- Zr2TaSe5Te [P1], neutral vacancy on the Ta sublattice, 36-atom cell, chemical potentials of the pure elements: rVV10 energy of formation 2.27 eV
- AgHgPS4 [Pc], neutral P on the Hg site, 28-atom cell, chemical potentials of the pure elements: PBEsol+D3 (remark: doubtful: it includes the strain energy of another functional's geometry) energy of formation 2.29 eV
- CdGa5Al5O16 [Cm], neutral vacancy on the Ga sublattice (site 1 of 4), 27-atom cell, chemical potentials of the pure elements: DFT-PBEsol energy of formation 8.80 eV
- Ga5Al3Se4S4 [P3m1], neutral vacancy on the S sublattice (site 2 of 4), 48-atom cell, chemical potentials of the pure elements: MACE-MPA-0+D3(BJ) (machine-learned potential) energy of formation 3.01 eV
- Hf4NbC2N3 [Cm], neutral vacancy on the Hf sublattice (site 2 of 4), 30-atom cell, chemical potentials of the pure elements: DFT-r2SCAN energy of formation 3.65 eV
- Y8Ge3TeSe4 [R-3m], neutral B interstitial, 32-atom cell, chemical potentials of the pure elements: r2SCAN+rVV10 energy of formation 2.35 eV
- WPd12In3 [P4/mmm], neutral vacancy on the Pd sublattice (site 4 of 5), 32-atom cell, chemical potentials of the pure elements: DFT-PBEsol energy of formation 1.99 eV
- In6P4AsSb [P3m1], neutral Sb on the In site (site 5 of 6), 36-atom cell, chemical potentials of the pure elements: DFT (LDA) (remark: doubtful: it includes the strain energy of another functional's geometry) energy of formation 1.77 eV
- HfRh2Zn [P4/mmm], neutral C interstitial, 32-atom cell, chemical potentials of the pure elements: DFT-HSE06 (remark: doubtful: it includes the strain energy of another functional's geometry) energy of formation 3.44 eV
- Cd4Zn3Te7 [Imm2], neutral Cu interstitial, 28-atom cell, from the pure elements: DFT (LDA) (remark: doubtful: it includes the strain energy of another functional's geometry) energy of formation 1.97 eV
- La3ScO6 [Amm2], neutral vacancy on the La sublattice (site 2 of 2), 30-atom cell, chemical potentials of the pure elements: r2SCAN+D3(BJ)-ATM energy of formation 13.81 eV
- Hf4Ti2Al3C3 [C2/c], neutral Al on the Ti site, 24-atom cell, chemical potentials of the pure elements: DFT (LDA) (remark: doubtful: it includes the strain energy of another functional's geometry) energy of formation 2.15 eV
- LaRuIrP2 [P4/nmm], neutral vacancy on the Ru sublattice, 30-atom cell, chemical potentials of the pure elements: DFT-r2SCAN energy of formation 1.82 eV
- ScIn2Ga2N5 [R3m], neutral O interstitial, 30-atom cell, chemical potentials of the pure elements: r2SCAN+rVV10 energy of formation 0.17 eV
- TiNbW4N6 [Pmm2], neutral vacancy on the Ti sublattice, 48-atom cell, chemical potentials of the pure elements: r2SCAN+SOC energy of formation 1.89 eV
- MgZnGa4O8 [R3m], neutral Ga vacancy (6-fold site), 56-atom cell, from the pure elements: PET-OMat-S (machine-learned potential) energy of formation 8.34 eV
- Ba2GaNbO6 [P4/mmm], neutral Nb on the Ga site, 40-atom cell, chemical potentials of the pure elements: MACE-MPA-0 (machine-learned potential) energy of formation -2.90 eV
- AgRhF4 [P21/c], neutral Ag on the Rh site, 24-atom cell, chemical potentials of the pure elements: DFT-HSE06 (remark: doubtful: it includes the strain energy of another functional's geometry) energy of formation 3.17 eV
- Y3RhSi3 [P-1], neutral native Y interstitial, 28-atom cell, chemical potentials of the pure elements: DFT-r2SCAN energy of formation 4.28 eV
- Ti2Pt2Pd [P4/mbm], neutral H interstitial, 30-atom cell, from the pure elements: DFT-r2SCAN energy of formation 0.08 eV
- La2GeMoO8 [I-4], neutral vacancy on the La sublattice (site 2 of 2), 24-atom cell, chemical potentials of the pure elements: DFT-HSE06 (remark: doubtful: it includes the strain energy of another functional's geometry) energy of formation 14.69 eV
- Pb7SeTe6 [P-1], neutral Se on the Te site (site 2 of 3), 28-atom cell, chemical potentials of the pure elements: DFT-r2SCAN energy of formation -0.25 eV
- Ga3AlAs4 [Pmm2], neutral As on the Al site, 32-atom cell, chemical potentials of the pure elements: PET-OMat-S (machine-learned potential) energy of formation 2.18 eV
- gallium orthotantalate [I41md], neutral Ta on the Ga site, 48-atom cell, chemical potentials of the pure elements: DFT-r2SCAN energy of formation -1.34 eV